Computed values

InCaSiH (space group P3m1), cell parameters taken from CaInGeH by HSE06 -> calculated E$_{g}$ (direct) 1.679 eV
Mg$_{2}$BaSb$_{2}$ (space group Fddd) by LC-ωPBE -> calculated E$_{g}$ (direct) 4.796 eV
wurtzite CdSe (space group P6$_{3}$mc), shear strain of +2.25% between the [1-100] and [0001] directions by r2SCANh -> calculated E$_{g}$ (direct) 1.609 eV [observed: unstrained CdSe (P63mc): band gap 1.74 eV (300 K)]
In$_{2}$MgO$_{4}$ (space group Cmcm) by HSE06 -> calculated E$_{g}$ (direct) 3.105 eV
Al$_{2}$O$_{3}$ (space group R-3) by GLLB-SC -> calculated E$_{g}$ (direct) 9.673 eV [observed: Al2O3 (α, R-3c): band gap 8.8 eV (direct)]
SnPb$_{5}$S$_{2}$Te$_{4}$ (space group Pm), -2.4% equibiaxial strain in (100) by LDA -> calculated E$_{g}$ (direct) 0.283 eV
wurtzite MgSe (space group P63mc), +0.75% uniaxial strain along [11-20] by r2SCAN -> calculated E$_{g}$ (direct) 3.332 eV [observed: unstrained MgSe (zinc blende, F-43m): band gap 4.05 eV (300 K)]
CsHO (space group Cmc2$_{1}$), biaxially strained by +3% in the (001) plane, cell otherwise fixed by r2SCAN+D3(BJ) -> calculated E$_{g}$ (direct) 4.366 eV